Simulation summary

Calculations on the reaction Mo(PhEt)2 → Mo(PhEt)* + PhEt* (Mo(PhEt)2 = bis(ethylbenzene)molybdenum) at a full inhibitor layer of trimethoxy(propyl)silane (bound by Si(nPr)(OMe)3 → SiC5H13O2* + CH3O*; 1.7 per nm²) on bare TiN(100) surface (in-plane cell area 1.78 nm², pressure of the gas 10 Pa) with transition-state theory on rev-vdW-DF2//r²SCAN+rVV10 (remark: not checked against measurements; from a constrained structure, not a true saddle; with estimated vibrations) yield a log10 of the first-order rate constant for reaction of the adsorbed species, in s⁻¹, at 250 °C of -32.6.
With scalar-relativistic r²SCAN, we obtain for an isolated pair of neutral Sr and Tl atoms (lowest electronic state found, spin-unrestricted) a number of spin-up minus spin-down electrons with the atoms 0.35 Å apart of 1, a number of spin-up minus spin-down electrons with the atoms 0.4 Å apart of 3, a number of spin-up minus spin-down electrons with the atoms 0.45 Å apart of 5, a number of spin-up minus spin-down electrons with the atoms 0.5 Å apart of 5, a number of spin-up minus spin-down electrons with the atoms 0.6 Å apart of 5 and a number of spin-up minus spin-down electrons with the atoms 0.7 Å apart of 1.
With ωB97M-V//ωB97X-D3(BJ), we obtain for gaseous RhS2 (name: rhodium disulfide) (remark: not checked against measurements; a ground state's spin is unsure; a species has a lower, rearranged form; spin-contaminated; lacks the spin-orbit correction) a vertical IE of 8.94 eV and an adiabatic electron affinity of 2.92 eV.
Calculations on HCl adsorbed on GaN(10-10), with one F on each top Ga and one H on each top N (coverage 1.01 per nm², intact) with r²SCAN+rVV10 (remark: not checked against measurements; at best metastable, as a reacted form is lower in r2SCAN+rVV10) yield an adsorption energy (negative if bound) of -0.49 eV.
With rev-vdW-DF2, we obtain for the transition state for diffusion of H into the Si-terminated tetragonal MoSi2(112) surface (θ_H = 1.2 atoms/nm², between the lowest energy minima in the depth ranges 0–2.15 Å and 2.15–4.3 Å) a maximum displacement of the host atoms of 0.20 Å and an E_strain(host) of 0.34 eV.
With r2SCAN meta-GGA, we obtain for N on O's site in amorphous In-Ga-Zn oxide (In:Ga:Zn = 1:4:1) (at an O site originally bonded to Ga at 1.82 Å, Ga at 1.83 Å, Zn at 2.02 Å) (remark: a learned potential made the glass; not checked against measurements, and a related check on crystals missed; one site in one model; in a larger cell the conduction band may take its electrons) an energy change on filling the oxygen vacancy from ½N₂ (charge 0 before and -1 after, Fermi level at the conduction band edge, negative if favourable) of 0.09 eV and an energy change on filling the oxygen vacancy from ½N₂ (charge +2 before and -1 after, Fermi level at the conduction band edge, negative if favourable) of -1.16 eV.
Calculations on W-doped anatase TiO₂ (2 W on Ti sites and 1 Ti vacancy per 8 formula units) (most favorable arrangement found, P2 symmetry, no external stress, a ≤ b in the ideal anatase frame) with r²SCAN+rVV10 (remark: not checked against measurements; the cell is polar, so this may be a frozen ferroelectric's response; includes local shifts around the defects) yield a P_ion (formal charges) of 5.1 μC cm⁻².
With rev-vdW-DF2, we obtain for the band of the Si-H stretch of SiH bonded to three Si (the lower in wavenumber of 2 such; 2 modes per cell) at the reacting site after the step Si-H* + Hf(NEtMe)4 → Si-Hf(NEtMe)3* + HNEtMe on Si(111) with a full monolayer of H in on-top sites (simulation cell of 1.2 nm²) (remark: the product may have lower forms) an avg. bond length (stretching bonds) of 1.513 Å.